Calculated properties

PtYLaGe in Amm2, orthorhombic | HSE06 | wavenumber of the lowest-lying optical phonon at the Brillouin zone centre (negative if imaginary) 60.10 cm⁻¹
RhIr<sub>2</sub>V in P4/mmm, tetragonal | r2SCAN | wavenumber of the lowest-lying optical phonon at the Brillouin zone centre (negative if imaginary) 117.4 cm⁻¹
Sn<sub>2</sub>Ni in I4/mcm, tetragonal | PBEsol | wavenumber of the lowest-lying optical phonon at the Brillouin zone centre (negative if imaginary) 90.80 cm⁻¹
Zn<sub>2</sub>BeMgS<sub>4</sub> in R3m, rhombohedral | r2SCAN | wavenumber of the lowest-lying optical phonon at the Brillouin zone centre (negative if imaginary) 58.87 cm⁻¹ | basal-plane (⊥ c) lattice thermal conductivity at room temperature 12.35 W m-1 K-1
NbFr<sub>2</sub>OF<sub>5</sub> in I4mm, tetragonal | r2SCAN | wavenumber of the lowest-lying optical phonon at the Brillouin zone centre (negative if imaginary) 40.52 cm⁻¹ | mean clamped-ion dielectric constant 2.233 | directionally averaged long-wavelength refractive index 1.494 | optical birefringence (extraordinary minus ordinary) 0.034
γ-cesium lead iodide, -2.4% uniaxial strain along [100] | r2SCAN | wavenumber of the lowest-lying optical phonon at the Brillouin zone centre (negative if imaginary) 16.84 cm⁻¹
B<sub>3</sub>N<sub>2</sub>P in I-4m2, tetragonal | GFN1-xTB (tight binding) | wavenumber of the lowest-lying optical phonon at the Brillouin zone centre (negative if imaginary) 328.4 cm⁻¹
vanadium digermanide in I4/mmm, tetragonal, +5.4% shear strain between [001] and [110] | PET-MAD-S 1.6 (machine-learned potential) | wavenumber of the lowest-lying optical phonon at the Brillouin zone centre (negative if imaginary) 171.2 cm⁻¹